Relaxed structures from a DFT study of a Si vacancy near the interface of SiO2 on relaxed Si0.5Ge0.5(001)

They can include metastable forms and reference structures, such as a clean host or a free molecule. Learned potentials proposed many of the starting structures, and made any amorphous part.

A periodic cell (Ge47H4O72Si88, charge -4), relaxed in r2SCAN:
211
Lattice="11.1006 0 0 0 11.1006 0 0.0499 0.6202 30.3851" pbc="T T T"
O 10.367 5.511 0.138
O 10.939 0.345 0.291
O 5.36 9.152 0.41
O 3.506 10.948 0.466
Ge 6.623 1.161 0.601
Ge 1.66 7.304 0.56
Si 4.689 4.761 0.753
Si 6.604 6.265 0.799
Si 9.908 10.278 0.847
Si 0.918 1.455 0.857
Si 9.49 4.401 0.968
Si 5.867 8.29 1.741
Si 2.69 0.332 1.866
Si 2.844 5.718 1.934
Ge 5.581 2.927 2.001
Ge 0.07 8.561 1.988
Si 8.227 0.138 2.099
Ge 10.912 2.985 2.195
Si 8.14 5.554 2.4
Ge 4.238 7.193 3.248
Si 1.423 4.36 3.346
Si 6.917 9.748 3.341
Si 1.532 9.896 3.33
Ge 4.134 1.52 3.374
Ge 9.694 7.12 3.383
Ge 9.474 1.575 3.612
Si 6.925 4.057 3.701
Ge 11.105 0.105 4.697
Si 2.785 2.986 4.725
Ge 5.482 5.653 4.745
Si 2.898 8.575 4.716
Ge 5.791 0.288 4.823
Ge 11.09 5.672 4.777
Si 8.35 8.522 4.76
Ge 7.895 2.497 5.382
Ge 1.407 1.559 6.096
Si 9.6 4.241 6.085
Ge 1.458 7.144 6.069
Ge 6.978 7.068 6.105
Si 4.238 9.966 6.054
Si 4.107 4.322 6.184
Si 9.677 9.901 6.157
Si 8.231 0.275 7.295
Ge 5.737 2.866 7.25
Si 2.826 0.157 7.464
Ge 11.092 2.987 7.49
Si 2.746 5.713 7.492
Si 8.351 5.666 7.498
Ge 0.038 8.54 7.486
Ge 5.592 8.567 7.464
Ge 9.658 1.504 8.811
Ge 4.214 1.631 8.787
Si 6.938 4.296 8.831
Ge 4.165 7.124 8.838
Si 7.057 9.948 8.791
Si 1.416 4.33 8.877
Ge 9.689 7.12 8.864
Si 1.458 9.909 8.87
Si 2.824 2.978 10.222
Si 8.35 2.965 10.207
Ge 5.576 5.693 10.231
Si 2.814 8.525 10.246
Si 8.311 8.56 10.222
Ge 5.591 11.265 10.197
Ge 11.086 5.674 10.258
Ge 0.028 11.271 10.257
Ge 7.003 1.582 11.637
Si 9.679 4.302 11.645
Si 4.149 4.35 11.624
Ge 1.434 7.081 11.625
Ge 6.97 7.128 11.636
Si 4.188 9.907 11.608
Si 9.686 9.89 11.599
Ge 1.469 1.607 11.651
Ge 5.6 3.052 13.022
Si 2.772 5.65 13.049
Si 8.31 5.669 12.998
Ge 5.546 8.53 13.048
Ge 11.068 8.493 12.956
Si 8.365 11.25 13.025
Si 2.849 11.274 12.989
Ge 0.032 3.009 13.074
Si 1.393 9.892 14.239
Ge 4.257 1.589 14.404
Ge 9.703 1.587 14.442
Ge 9.703 7.013 14.384
Ge 4.073 7.107 14.433
Si 7.024 9.859 14.4
Si 1.448 4.323 14.537
Si 6.939 4.448 14.483
Si 2.616 8.525 15.709
Si 8.306 3.031 15.788
Si 8.384 8.473 15.758
Ge 0.078 11.223 15.753
Ge 5.72 11.252 15.813
Si 2.817 2.876 15.883
Ge 0.052 5.757 15.941
Ge 5.51 5.845 15.937
Si 10.193 9.414 16.941
Ge 3.742 10.26 16.851
Si 2.003 0.85 16.961
Si 0.826 7.764 17.083
Si 7.13 1.567 17.156
Si 4.218 4.265 17.226
Si 6.949 7.323 17.25
Ge 9.807 4.169 17.295
H 10.786 3.112 17.833
O 8.361 0.96 18.119
O 7.62 6.229 18.26
O 6.372 8.464 18.325
H 3.908 9.875 18.32
Si 5.488 2.641 18.386
O 3.289 5.064 18.396
O 9.804 9.855 18.505
O 1.816 0.749 18.643
O 4.326 1.559 18.838
O 1.047 7.656 18.754
Si 8.794 5.454 19.043
Si 8.916 11.007 19.198
Si 2.885 1.545 19.555
Si 2.36 4.576 19.622
O 0.874 5.181 19.551
O 9.823 6.589 19.628
O 2.221 2.997 19.683
O 6.132 3.113 19.816
Si 0.323 6.68 19.814
Si 6.558 9.094 19.795
O 7.604 10.318 19.878
O 9.847 0.665 20.321
O 8.098 4.767 20.363
O 5.118 9.623 20.366
Si 6.661 4.208 20.849
O 5.547 5.382 20.936
O 7.062 7.966 20.875
O 3.157 1.006 21.051
O 2.954 5.009 21.063
O 3.885 7.42 21.122
O 0.661 7.124 21.338
Si 4.173 5.898 21.587
Si 4.322 8.904 21.584
Si 10.411 11.393 21.793
O 9.924 9.872 22.018
O 3.023 9.723 22.061
O 0.911 11.401 22.066
Si 2.513 11.256 22.246
O 6.817 3.472 22.277
Si 6.835 7.946 22.477
O 5.42 8.703 22.786
O 9.748 1.266 22.892
Si 0.524 6.873 22.92
O 6.839 6.438 23.038
O 4.181 5.781 23.204
O 10.996 5.433 23.294
O 8.003 8.68 23.274
Si 9.54 9.093 23.367
O 10.6 7.921 23.574
O 3.055 0.648 23.689
O 1.947 7.042 23.654
Si 6.499 3.051 23.797
O 5.099 2.269 23.931
Si 9.218 1.958 24.25
O 9.721 3.467 24.23
O 7.607 1.978 24.275
Si 3.19 6.312 24.377
Si 10.078 4.985 24.554
Si 7.134 5.917 24.55
O 9.594 10.02 24.648
O 6.535 4.413 24.69
O 8.735 5.87 24.7
Si 4.002 1.418 24.764
O 2.718 5.054 25.253
O 3.932 7.393 25.309
O 3.076 2.486 25.529
O 9.74 1.251 25.604
O 6.502 6.981 25.596
O 10.878 5.104 25.935
Si 10.136 10.813 25.912
O 4.687 11.536 25.862
O 0.643 10.673 26.022
Si 3.135 3.898 26.304
Si 5.17 7.573 26.346
O 5.244 9.137 26.758
O 4.585 4.189 26.936
O 9.464 10.197 27.238
Si 4.491 10.533 27.156
O 2.894 10.279 27.274
Si 1.43 10.906 27.435
O 2.128 3.851 27.529
Si 10.589 5.019 27.531
O 1.384 1.381 27.716
O 4.95 6.68 27.665
O 9.077 5.512 27.826
O 10.784 3.478 28.034
Si 5.145 5.129 28.142
O 6.693 4.691 28.246
O 0.556 6.006 28.238
Si 1.158 2.85 28.338
Si 10.15 9.657 28.62
O 0.612 10.135 28.583
O 4.988 11.137 28.569
O 10.211 8.061 28.737
Si 7.96 5.359 29.005
O 4.38 4.959 29.539
Si 0.152 7.013 29.47
H 7.344 2.257 29.695
O 7.426 6.752 29.659
O 9.32 10.294 29.824
O 1.53 2.849 29.885
O 8.577 4.383 30.145
H 2.718 8.9 30.334
Si 5.041 11.255 30.251

A periodic cell (Ge47H4O72Si88, charge -3, net moment 1 μB), relaxed in r2SCAN:
211
Lattice="11.1006 0 0 0 11.1006 0 0.0499 0.6202 30.3851" pbc="T T T"
O 10.985 0.373 0.316
O 9.905 5.675 0.433
O 5.483 9.071 0.361
Ge 6.617 1.12 0.475
O 3.565 10.817 0.495
Ge 1.511 7.266 0.614
Si 4.491 4.765 0.718
Si 0.997 1.496 0.765
Si 9.964 10.293 0.854
Si 6.466 6.093 1.014
Si 9.234 4.37 1.224
Si 2.747 0.347 1.816
Ge 5.67 2.964 1.818
Si 5.872 8.258 1.763
Si 8.24 0.202 2.03
Si 2.772 5.767 1.982
Ge 11.042 3.093 2.081
Ge 0.052 8.6 2.074
Si 7.348 4.569 2.756
Ge 4.196 1.639 3.243
Ge 9.556 7.012 3.169
Ge 4.197 7.27 3.234
Si 7.022 9.756 3.304
Si 1.543 9.982 3.306
Ge 9.636 1.63 3.429
Si 1.443 4.409 3.394
Ge 5.714 5.71 4.457
Ge 5.589 0.138 4.614
Si 8.336 3.202 4.641
Ge 0.06 0.2 4.692
Si 2.867 3.039 4.695
Ge 11.106 5.831 4.688
Si 8.463 8.516 4.703
Si 2.866 8.632 4.703
Ge 7.019 1.654 5.973
Si 4.268 4.429 6.012
Ge 7.022 7.124 6.023
Ge 1.485 1.629 6.074
Si 9.756 4.411 6.089
Ge 1.492 7.181 6.06
Si 9.759 9.928 6.083
Si 4.211 9.954 6.099
Si 8.386 0.236 7.398
Ge 5.614 3.027 7.43
Si 2.87 5.751 7.411
Ge 5.638 8.57 7.437
Si 2.832 0.2 7.47
Ge 0.076 3.053 7.462
Si 8.371 5.743 7.458
Ge 0.079 8.585 7.481
Ge 4.194 1.624 8.848
Ge 9.746 1.615 8.831
Si 1.508 4.405 8.829
Ge 4.2 7.163 8.827
Si 7.038 9.968 8.809
Si 7.034 4.372 8.851
Ge 9.729 7.158 8.85
Si 1.488 9.942 8.879
Si 8.402 3.021 10.231
Si 2.843 3.052 10.228
Ge 0.057 5.725 10.224
Ge 5.601 5.736 10.223
Si 2.851 8.561 10.24
Si 8.362 8.598 10.209
Ge 5.633 11.305 10.231
Ge 0.063 11.308 10.25
Ge 1.498 1.645 11.639
Ge 7.051 1.631 11.65
Si 4.187 4.393 11.631
Si 9.741 4.368 11.635
Ge 1.48 7.123 11.623
Ge 7.011 7.166 11.614
Si 4.218 9.933 11.607
Si 9.723 9.929 11.597
Ge 11.108 8.531 12.943
Ge 5.645 3.109 13.02
Si 2.809 5.687 13.04
Si 8.36 5.728 12.978
Ge 5.585 8.564 13.04
Si 2.88 11.304 12.964
Si 8.406 11.285 13.01
Ge 0.081 3.062 13.067
Si 1.432 9.926 14.225
Ge 4.286 1.633 14.379
Ge 9.745 1.622 14.425
Ge 4.103 7.14 14.427
Ge 9.744 7.059 14.384
Si 7.07 9.899 14.387
Si 1.502 4.365 14.539
Si 6.987 4.503 14.478
Si 8.428 8.519 15.749
Si 2.648 8.565 15.7
Ge 0.124 11.259 15.728
Si 8.351 3.071 15.761
Ge 5.76 11.302 15.775
Si 2.865 2.921 15.87
Ge 0.095 5.795 15.932
Ge 5.541 5.875 15.917
Ge 3.789 10.305 16.818
Si 2.047 0.89 16.932
Si 10.236 9.463 16.939
Si 7.169 1.606 17.129
Si 0.865 7.798 17.091
Si 4.255 4.305 17.216
Si 6.979 7.355 17.212
Ge 9.847 4.199 17.272
H 10.828 3.14 17.804
O 8.375 0.995 18.119
O 7.644 6.251 18.212
O 6.398 8.498 18.274
H 3.964 9.923 18.285
Si 5.522 2.676 18.364
O 3.305 5.096 18.373
O 9.852 9.92 18.495
O 1.854 0.766 18.606
O 4.354 1.589 18.787
O 1.068 7.672 18.762
Si 8.808 5.479 19.014
Si 8.935 11.046 19.202
Si 2.921 1.564 19.522
O 0.883 5.19 19.52
O 2.246 3.011 19.642
Si 2.373 4.592 19.595
O 9.837 6.614 19.59
O 6.171 3.103 19.805
Si 0.333 6.685 19.812
Si 6.577 9.102 19.758
O 7.635 10.317 19.859
O 9.841 0.711 20.341
O 8.109 4.79 20.327
O 5.137 9.631 20.323
Si 6.685 4.213 20.834
O 7.058 7.943 20.812
O 5.55 5.368 20.911
O 3.204 1.021 21.012
O 2.956 5.014 21.041
O 3.893 7.42 21.058
O 0.632 7.083 21.354
Si 4.332 8.901 21.531
Si 4.179 5.905 21.552
Si 10.441 11.446 21.806
O 3.039 9.73 22.004
O 9.946 9.932 22.044
O 0.949 11.434 22.015
Si 2.547 11.267 22.2
O 6.866 3.484 22.261
Si 6.838 7.921 22.417
O 5.425 8.678 22.734
O 9.838 1.329 22.934
O 6.857 6.418 22.994
Si 0.535 6.898 22.951
O 4.189 5.811 23.17
O 8.011 8.662 23.186
O 11.064 5.469 23.441
Si 9.527 9.111 23.354
O 3.092 0.642 23.647
O 1.981 7.121 23.625
O 10.608 7.961 23.575
Si 6.542 3.055 23.78
O 5.172 2.22 23.896
O 7.692 2.047 24.287
Si 9.301 1.983 24.311
Si 3.192 6.334 24.341
O 9.877 3.464 24.409
Si 7.135 5.91 24.513
Si 4.036 1.414 24.721
O 6.506 4.42 24.671
Si 10.117 5.018 24.679
O 8.73 5.84 24.685
O 9.473 9.997 24.665
O 2.667 5.064 25.173
O 3.938 7.362 25.324
O 3.117 2.507 25.454
O 9.756 1.199 25.649
O 6.518 6.988 25.55
O 4.681 11.537 25.849
Si 10.09 10.743 25.921
O 0.596 10.53 25.987
O 10.787 5.239 26.124
Si 3.073 3.914 26.232
Si 5.2 7.565 26.322
O 5.267 9.134 26.706
O 4.474 4.25 26.948
Si 4.48 10.503 27.109
O 2.886 10.226 27.221
O 9.436 10.131 27.261
O 1.972 3.815 27.373
Si 1.404 10.81 27.377
O 1.329 1.296 27.616
Si 10.424 4.923 27.68
O 5.027 6.705 27.669
O 8.89 5.373 27.947
O 10.67 3.336 27.998
Si 1.085 2.771 28.218
Si 5.028 5.158 28.176
O 6.513 4.591 28.463
O 4.966 11.071 28.545
O 0.302 5.778 28.639
Si 10.14 9.601 28.634
O 0.612 10.046 28.555
O 10.117 8.005 28.803
Si 7.824 5.23 29.175
O 4.123 5.082 29.502
H 7.376 2.127 29.564
O 1.572 2.787 29.742
Si 10.964 6.926 29.721
O 9.369 10.303 29.847
O 7.331 6.601 29.907
H 2.562 8.719 30.195
Si 5.08 11.157 30.207
O 8.509 4.275 30.293

A periodic cell (Ge47H4O72Si88, charge -3, net moment 1 μB), relaxed in r2SCAN:
211
Lattice="11.1006 0 0 0 11.1006 0 0.0499 0.6202 30.3851" pbc="T T T"
O 10.351 5.522 0.162
O 10.945 0.327 0.305
O 5.369 9.115 0.404
O 3.525 10.92 0.471
Ge 6.628 1.129 0.592
Ge 1.663 7.283 0.555
Si 0.935 1.435 0.848
Si 4.687 4.731 0.767
Si 6.607 6.224 0.829
Si 9.913 10.255 0.84
Si 9.498 4.384 0.975
Si 5.877 8.264 1.739
Si 2.701 0.303 1.858
Si 2.844 5.7 1.936
Ge 5.58 2.88 2.004
Ge 0.071 8.536 1.979
Si 8.232 0.116 2.091
Ge 10.942 2.979 2.184
Si 8.144 5.499 2.438
Ge 4.253 7.155 3.253
Si 6.909 9.735 3.331
Si 1.55 9.861 3.311
Ge 4.127 1.495 3.383
Si 1.435 4.349 3.354
Ge 9.691 7.102 3.379
Ge 9.515 1.55 3.571
Si 6.913 3.987 3.73
Ge 0.049 0.101 4.669
Si 2.797 2.983 4.735
Si 2.902 8.546 4.716
Si 8.343 8.512 4.746
Ge 5.774 0.257 4.816
Ge 5.494 5.624 4.77
Ge 11.095 5.67 4.771
Ge 8.024 2.469 5.375
Ge 1.416 1.56 6.097
Si 9.636 4.256 6.115
Ge 1.443 7.15 6.07
Ge 6.983 7.068 6.108
Si 9.692 9.917 6.096
Si 4.223 9.954 6.051
Si 4.103 4.319 6.211
Si 8.301 0.328 7.275
Ge 5.718 2.845 7.274
Si 2.825 0.161 7.467
Ge 0.031 3.009 7.503
Si 2.744 5.737 7.501
Si 8.343 5.666 7.507
Ge 0.017 8.563 7.485
Ge 5.587 8.572 7.455
Ge 4.185 1.648 8.804
Ge 9.683 1.562 8.828
Si 6.917 4.303 8.831
Ge 4.162 7.145 8.846
Si 7.024 10.007 8.756
Si 1.424 4.364 8.895
Ge 9.675 7.137 8.86
Si 1.448 9.923 8.867
Si 2.813 3.003 10.24
Si 8.339 2.995 10.216
Ge 5.569 5.713 10.231
Si 8.305 8.606 10.191
Ge 5.575 11.296 10.202
Ge 11.077 5.703 10.26
Si 2.804 8.543 10.251
Ge 0.023 11.284 10.257
Ge 7 1.601 11.639
Si 9.671 4.332 11.649
Si 4.147 4.372 11.632
Ge 1.43 7.099 11.629
Ge 6.958 7.168 11.613
Si 4.18 9.926 11.609
Si 9.677 9.91 11.597
Ge 1.451 1.631 11.656
Ge 5.6 3.072 13.022
Si 8.298 5.713 12.989
Ge 5.535 8.55 13.046
Ge 11.062 8.512 12.952
Si 2.84 11.293 12.993
Si 8.358 11.268 13.025
Ge 11.12 3.034 13.079
Si 2.767 5.669 13.053
Si 1.385 9.909 14.239
Ge 4.253 1.612 14.398
Ge 9.696 1.604 14.442
Ge 9.698 7.037 14.381
Ge 4.069 7.123 14.435
Si 7.018 9.874 14.395
Si 1.441 4.344 14.54
Si 6.931 4.475 14.479
Si 2.611 8.541 15.708
Si 8.306 3.055 15.783
Si 8.376 8.49 15.758
Ge 0.073 11.241 15.751
Ge 5.708 11.269 15.8
Si 2.811 2.891 15.881
Ge 0.044 5.775 15.941
Ge 5.503 5.864 15.94
Ge 3.738 10.275 16.847
Si 10.185 9.432 16.94
Si 1.998 0.866 16.96
Si 7.126 1.586 17.146
Si 0.823 7.779 17.086
Si 4.213 4.281 17.227
Ge 9.803 4.186 17.297
Si 6.946 7.335 17.253
H 10.789 3.125 17.812
O 8.342 0.959 18.107
O 7.622 6.236 18.25
O 6.367 8.474 18.32
H 3.915 9.893 18.314
Si 5.484 2.654 18.388
O 3.283 5.074 18.392
O 9.793 9.868 18.5
O 1.815 0.757 18.637
O 4.32 1.571 18.827
O 1.04 7.667 18.752
Si 8.791 5.467 19.05
Si 8.901 11.016 19.198
O 0.87 5.191 19.538
Si 2.883 1.552 19.555
Si 2.355 4.583 19.622
O 9.822 6.601 19.626
O 2.216 3.004 19.67
O 6.138 3.121 19.81
Si 0.323 6.688 19.818
Si 6.548 9.098 19.797
O 7.592 10.325 19.874
O 9.834 0.675 20.316
O 8.094 4.777 20.363
O 5.106 9.623 20.36
Si 6.659 4.213 20.855
O 5.541 5.381 20.936
O 7.054 7.967 20.87
O 3.158 1.011 21.046
O 2.95 5.009 21.061
O 3.877 7.419 21.119
O 0.668 7.122 21.339
Si 4.167 5.899 21.59
Si 4.312 8.904 21.582
Si 10.406 11.397 21.787
O 9.925 9.873 22.006
O 3.014 9.725 22.053
O 0.908 11.411 22.05
Si 2.508 11.26 22.24
O 6.816 3.467 22.275
Si 6.83 7.948 22.475
O 5.412 8.703 22.781
O 9.744 1.264 22.891
Si 0.526 6.872 22.924
O 6.838 6.44 23.038
O 4.177 5.782 23.204
O 11.001 5.43 23.298
O 7.999 8.689 23.263
Si 9.538 9.094 23.356
O 10.592 7.917 23.564
O 3.051 0.647 23.684
O 1.945 7.043 23.664
Si 6.499 3.045 23.797
O 5.103 2.258 23.929
O 9.734 3.46 24.235
O 7.611 1.98 24.279
Si 9.222 1.954 24.252
Si 3.188 6.306 24.383
Si 7.134 5.911 24.547
Si 10.081 4.98 24.555
O 9.597 10.018 24.638
O 6.529 4.41 24.686
O 8.735 5.86 24.698
Si 4.004 1.407 24.761
O 2.721 5.041 25.253
O 3.932 7.377 25.325
O 3.084 2.474 25.534
O 9.746 1.244 25.605
O 6.506 6.969 25.602
O 10.876 5.103 25.942
Si 10.139 10.804 25.905
O 4.686 11.518 25.857
O 0.646 10.657 26.019
Si 3.14 3.888 26.304
Si 5.176 7.556 26.355
O 5.251 9.12 26.764
O 4.586 4.178 26.947
Si 4.494 10.516 27.149
O 9.467 10.182 27.231
O 2.899 10.261 27.279
Si 1.434 10.889 27.43
O 2.129 3.84 27.529
Si 10.589 4.999 27.534
O 1.391 1.364 27.715
O 4.965 6.666 27.68
O 9.079 5.493 27.842
O 10.785 3.456 28.034
Si 5.15 5.113 28.151
Si 1.162 2.833 28.329
O 6.695 4.666 28.268
O 0.552 5.978 28.261
Si 10.154 9.644 28.609
O 0.616 10.121 28.583
O 4.995 11.117 28.567
O 10.212 8.048 28.738
Si 7.967 5.328 29.02
Si 0.143 6.997 29.474
O 4.391 4.938 29.555
H 7.344 2.25 29.697
O 7.437 6.712 29.702
O 9.325 10.28 29.819
O 1.538 2.83 29.879
O 8.592 4.352 30.159
Si 5.053 11.219 30.24
H 2.723 8.884 30.343

A periodic cell (Ge47H4O72Si88, charge -2), relaxed in r2SCAN:
211
Lattice="11.1006 0 0 0 11.1006 0 0.0499 0.6202 30.3851" pbc="T T T"
O 10.989 0.374 0.32
O 9.91 5.679 0.443
O 5.489 9.072 0.362
Ge 6.62 1.12 0.469
O 3.571 10.815 0.503
Ge 1.514 7.268 0.605
Si 4.49 4.764 0.713
Si 1.001 1.498 0.763
Si 9.966 10.294 0.85
Si 6.466 6.094 1.011
Si 9.238 4.372 1.222
Si 2.751 0.35 1.816
Ge 5.673 2.963 1.809
Si 5.876 8.26 1.761
Si 8.243 0.204 2.025
Si 2.773 5.77 1.976
Ge 11.044 3.095 2.081
Ge 0.059 8.602 2.067
Si 7.345 4.567 2.751
Ge 4.203 1.643 3.24
Ge 9.564 7.017 3.165
Ge 4.197 7.273 3.228
Si 7.028 9.759 3.3
Si 1.545 9.984 3.303
Ge 9.637 1.632 3.424
Si 1.448 4.411 3.389
Ge 5.714 5.714 4.449
Ge 5.594 0.141 4.608
Si 8.339 3.203 4.639
Ge 0.062 0.201 4.685
Si 2.873 3.041 4.69
Ge 0.011 5.832 4.682
Si 8.469 8.521 4.697
Si 2.87 8.634 4.699
Ge 7.028 1.652 5.969
Si 4.275 4.431 6.008
Ge 7.03 7.123 6.012
Ge 1.491 1.627 6.063
Si 9.763 4.411 6.083
Ge 1.5 7.179 6.054
Si 9.765 9.929 6.078
Si 4.218 9.955 6.093
Si 8.394 0.233 7.399
Ge 5.62 3.027 7.422
Si 2.876 5.753 7.412
Ge 5.647 8.568 7.427
Si 2.838 0.2 7.463
Ge 0.087 3.052 7.452
Si 8.375 5.743 7.45
Ge 0.086 8.583 7.472
Ge 4.199 1.627 8.838
Ge 9.761 1.617 8.824
Si 1.508 4.405 8.825
Si 7.036 4.372 8.843
Ge 4.211 7.168 8.821
Ge 9.734 7.16 8.839
Si 7.041 9.964 8.805
Si 1.491 9.941 8.87
Si 2.849 3.048 10.225
Si 8.411 3.02 10.225
Ge 0.056 5.726 10.217
Ge 5.607 5.741 10.218
Si 2.856 8.562 10.238
Si 8.367 8.596 10.206
Ge 0.07 11.308 10.248
Ge 5.631 11.306 10.224
Ge 1.502 1.649 11.643
Ge 7.057 1.628 11.637
Si 4.196 4.395 11.623
Si 9.753 4.365 11.635
Ge 1.482 7.12 11.613
Ge 7.013 7.169 11.614
Si 4.227 9.932 11.611
Si 9.73 9.928 11.592
Ge 11.116 8.527 12.942
Ge 5.647 3.093 13.01
Si 2.813 5.692 13.041
Si 8.367 5.73 12.988
Ge 5.587 8.556 13.043
Si 2.889 11.307 12.989
Si 8.411 11.286 13.014
Ge 0.08 3.055 13.072
Si 1.432 9.921 14.235
Ge 4.302 1.631 14.385
Ge 9.749 1.62 14.429
Ge 4.109 7.138 14.43
Ge 9.756 7.062 14.383
Si 7.073 9.89 14.384
Si 1.494 4.369 14.537
Si 6.983 4.49 14.464
Si 2.652 8.555 15.71
Ge 0.117 11.254 15.739
Si 8.356 3.068 15.767
Si 8.43 8.511 15.754
Ge 5.755 11.286 15.78
Si 2.862 2.908 15.867
Ge 0.092 5.794 15.946
Ge 5.545 5.875 15.92
Ge 3.787 10.295 16.827
Si 2.043 0.882 16.939
Si 10.23 9.461 16.954
Si 7.166 1.605 17.135
Si 0.864 7.797 17.107
Si 4.25 4.304 17.222
Si 6.982 7.349 17.226
Ge 9.841 4.201 17.29
H 10.827 3.134 17.791
O 8.366 0.976 18.106
O 7.644 6.237 18.212
O 6.397 8.495 18.273
H 3.971 9.923 18.293
Si 5.519 2.672 18.382
O 3.297 5.1 18.358
O 9.844 9.916 18.504
O 1.856 0.759 18.608
O 4.353 1.585 18.791
O 1.069 7.681 18.77
Si 8.807 5.482 19.034
Si 8.926 11.042 19.212
Si 2.916 1.565 19.53
O 0.881 5.198 19.505
O 2.241 3.015 19.608
Si 2.368 4.595 19.589
O 9.838 6.622 19.587
O 6.183 3.116 19.801
Si 0.335 6.69 19.822
Si 6.566 9.098 19.764
O 7.618 10.319 19.854
O 9.828 0.716 20.341
O 8.11 4.798 20.344
O 5.122 9.624 20.315
Si 6.681 4.222 20.849
O 7.052 7.941 20.813
O 5.544 5.372 20.905
O 3.194 1.037 21.02
O 2.958 5.006 21.03
O 3.878 7.418 21.056
O 0.638 7.077 21.359
Si 4.319 8.9 21.531
Si 4.172 5.906 21.555
Si 10.43 11.449 21.81
O 3.028 9.736 21.994
O 9.936 9.934 22.038
O 0.94 11.44 22.007
Si 2.536 11.273 22.205
O 6.851 3.483 22.266
Si 6.831 7.922 22.422
O 5.414 8.678 22.729
O 9.827 1.331 22.934
O 6.851 6.419 22.995
Si 0.533 6.899 22.961
O 4.179 5.809 23.169
O 8.002 8.67 23.185
O 11.065 5.469 23.445
Si 9.519 9.114 23.352
O 1.979 7.128 23.63
O 10.598 7.961 23.567
O 3.083 0.642 23.651
Si 6.533 3.056 23.79
O 5.164 2.219 23.901
Si 9.296 1.984 24.317
O 7.686 2.052 24.292
Si 3.189 6.336 24.346
O 9.879 3.462 24.412
Si 7.133 5.911 24.517
Si 4.028 1.415 24.727
O 6.498 4.424 24.674
Si 10.116 5.016 24.681
O 8.728 5.837 24.68
O 9.476 10 24.662
O 2.663 5.066 25.176
O 3.943 7.361 25.324
O 3.108 2.508 25.456
O 6.522 6.993 25.552
O 9.75 1.2 25.652
Si 10.088 10.743 25.922
O 4.672 11.537 25.852
O 0.594 10.535 25.991
O 10.785 5.239 26.127
Si 3.069 3.915 26.234
Si 5.202 7.567 26.325
O 5.267 9.135 26.71
O 4.473 4.25 26.948
Si 4.475 10.501 27.111
O 2.883 10.22 27.227
O 9.431 10.127 27.26
O 1.971 3.819 27.378
Si 1.402 10.809 27.381
O 1.336 1.295 27.626
Si 10.424 4.92 27.681
O 5.031 6.705 27.671
O 8.889 5.368 27.95
O 10.67 3.334 28.002
Si 1.086 2.771 28.22
Si 5.026 5.157 28.174
O 6.508 4.589 28.472
O 4.963 11.072 28.547
O 0.298 5.776 28.643
Si 10.135 9.6 28.632
O 0.607 10.044 28.558
O 10.11 8.005 28.808
Si 7.823 5.227 29.175
O 4.12 5.084 29.501
H 7.384 2.131 29.563
O 1.573 2.793 29.745
Si 10.962 6.927 29.719
O 9.367 10.304 29.848
O 7.336 6.6 29.912
H 2.568 8.724 30.196
Si 5.082 11.157 30.205
O 8.508 4.277 30.299
